## Ag (Fm-3m), cleavage fracture on a (111) plane decorated with Cu_Ag substitutional defects, Cu coverage 3.42 atoms nm⁻² or 1 per 4 primitive 1×1 cells, no net cell charge, cleavage through a 2.37 Å interlayer gap
RPBE on rescaled r2SCAN geometries results
remark: not checked against measurements
change in the rigid work of separation per Cu atom (from the pure crystal's): 0.19 eV
peak traction (in rigid separation, estimated at r2SCAN's peak opening): 9.44 GPa
relative change in the peak traction (from the pure crystal's, estimated at r2SCAN's peak opening): 8.3 %

## Co (P63/mmc), cleavage fracture on a (0001) plane decorated with Cu_Co substitutional defects, Cu coverage 4.78 atoms nm⁻² or 1 per 4 primitive 1×1 cells, no net cell charge, cleavage through a 1.98 Å interlayer gap
DFT (PBEsol) results
remark: not checked against measurements
change in the rigid work of separation per Cu atom (from the pure crystal's): -0.38 eV
peak traction (in rigid separation): 34.6 GPa
relative change in the peak traction (from the pure crystal's): -4.6 %

## Si (Fd-3m), cleavage through a sheet of interstitial Cu in the (111) plane, 1.95 Cu per nm² or 1 per 4 primitive cells of the plane, neutral cell, cut between atomic planes 2.36 Å apart
PBEsol on rescaled r2SCAN geometries results
remark: not checked against measurements; may be of another magnetic state
change in the rigid work of separation per Cu atom (from the pure crystal's): -0.78 eV
peak traction (in rigid separation, estimated at r2SCAN's peak opening): 19.8 GPa
relative change in the peak traction (from the pure crystal's, estimated at r2SCAN's peak opening): -7.2 %